{"compound": "GeSi5", "space_group": "P3m1", "system": "under an applied pressure of 1 GPa", "method": "GFN1-xTB (tight binding)", "remark": "without LO-TO splitting", "highest phonon wavenumber at q = 0 (without LO–TO splitting) [1/cm]": 455}